an O vacancy near the interface of amorphous La2O3 on amorphous SiO2, 0.3 Å into the amorphous SiO2 from interface 1, at a site bonded to 2 La + 1 Si; TASK (remark: one site in one model; a metastable level in HSE06; not converged with the cell's size; the same calculation in HSE06 missed its lab check); transition level above valence band of amorphous La2O3 (+2/+1) 2.41 eV